[DFT-PBEsol] MnSnF6 (space group Fm-3m, no. 225) (remark: not the ground state; doubtful): hole conductivity effective mass (directional harmonic mean) = 1.879 m_0
[r2SCAN+D3(BJ)] InBNAs (space group Amm2, no. 38): hole conductivity effective mass (directional harmonic mean) = 0.252 m_0
[LAK] AlAsTe2 (space group R3m, no. 160) (remark: doubtful: it includes the strain energy of another functional's geometry): E_f = 0.25 eV per atom
[r2SCAN-L] HfNiP (space group P-6m2), +2.4% biaxial strain in the (0001) plane: volume per atom = 14.7 Å³ per atom
[DFT-r2SCAN] NbWAl (space group Fmm2, no. 42): volume per atom = 16.5 Å³ per atom
[DFT-HSE06] Au2CdSiSe2Te2 (space group C2, no. 5): calculated energy band gap = 1.36 eV
[DFT-PBEsol] Ta8Al2SiGe (space group P422, no. 89): electronic DOS in a window of about ±0.4 eV centered on the Fermi energy = 0.617 states/eV per atom, Hill shear modulus = 120.5 GPa, Hill Young's modulus EH = 302.3 GPa, largest normal-mode wavenumber at the simulation cell's Brillouin-zone center = 469.0 cm⁻¹, excess enthalpy over a mechanical mixture of I422 Ta4AlSi and I422 Ta4AlGe = -2.674 meV/atom, Poisson's ratio (Voigt–Reuss–Hill average) = 0.255
[DFT-r2SCAN] Ba2YZrO6 (space group C2/m), +2.4% biaxial strain in the (001) plane: cell length a = 10.77 angstrom, lattice constant b = 6.215 angstrom, c = 6.079 angstrom, D_calc = 5.595 g/cm³, average nearest-neighbor distance = 2.252 angstrom, smallest first-neighbour distance of zirconium = 2.108 angstrom
[rMS-RPBEl] Ta2WB6 (space group R-3m, no. 166): volume per atom = 9.1 Å³ per atom
[PET-OMat-S+D3(BJ) (machine-learned potential)] Ba3HfZrTiO9 (space group P3m1, no. 156), +1% (0001) biaxial strain (remark: without LO-TO splitting): highest Γ-point phonon frequency = 759 cm⁻¹
[DFT-PBEsol] VNbWC3 (space group I4mm, no. 107), uniaxial strain ∥ [100]: +0.5% (remark: without LO-TO splitting): highest Γ-point phonon frequency = 749 cm⁻¹
[DFT-r2SCAN] MgHfZn2 (space group Fm-3m), on the lattice of MgTiZn2: electron-phonon resistivity at 300 K = 10.8 μΩ-cm